Task: estimate the HSE06 hybrid DFT result for Zr₄As₃PTe₂Se₂ in No. 1.
Answer: ΔHf -1.1 eV atom⁻¹

Q: What does OFR2 give for V3W5 in Im-3m (on the lattice of Ta3W5)?
A: The density of states within about 0.2 eV of the Fermi energy is 0.705 states/eV per atom.